DFT results

Task: estimate the DFT-PBEsol result for Ba2EuReO6 (space group Fm-3m) (remark: not the ground state).
Answer: net magnetic moment 0.7 μB/atom

Q: What does TASK give for the (101) surface of PdS (space group P42/mmc) (12.1 Å film)?
A: The ionization energy is 5.5 eV.

Task: estimate the DFT (LDA) result for substitutional Sn on the Mg site (SnMg) in SrMgCu2Si2 (space group P-3m1, no. 164) (site fraction 1/4).
Answer: density of states within about 0.4 eV of the Fermi level 0.399 states/eV per atom

Task: estimate the r2SCAN+rVV10 result for the (100) surface of Y2Ge5 (space group Pmmn, no. 59) (film thickness 5.8 Å).
Answer: work function 3.9 eV

Task: estimate the hybrid DFT (HSE06) result for Ga3Al3P5As (space group P2).
Answer: calculated widest gap near the Fermi level 2.171 eV and calculated gap between filled and empty levels 2.171 eV

Task: estimate the DFT-PBEsol result for Hf4SbAs2P (space group P-6m2).
Answer: bulk modulus 133 GPa

Q: What does WC give for Ni substituting for Pd in LuPdAs (space group P31m) (1 in 9) (remark: doubtful: it includes the strain energy of another functional's geometry)?
A: The substitution energy is 0.6 eV.

Q: What does r2SCAN+rVV10 give for YPd4P2 (space group P4_2/mnm, no. 136)?
A: The density of states within about 0.4 eV of the Fermi level is 0.563 states/eV per atom.

Task: estimate the EV93 result for the (010) surface of Si2GeSn (space group Fmm2) (9.7 Å film, hydrogen-capped).
Answer: electron affinity 3.2 eV

Q: What does TM give for a neutral interstitial C atom (C_i) in HfTaPd6 (space group P6_3/mmc, no. 194) (32 atoms/cell)?
A: The density of states within about 0.4 eV of the Fermi level is 0.364 states/eV per atom.

Q: What does SOGGA give for substitutional Nb on the Ta site (NbTa) in TaW7 (space group P4/mmm, no. 123) (site fraction 1/4) (remark: doubtful: it includes the strain energy of another functional's geometry)?
A: The substitution energy is 0.1 eV.

Q: What does DFT-PBEsol give for Cs5CuBi2 (space group R-3m, no. 166)?
A: The mean electron effective mass is 0.17 m_e.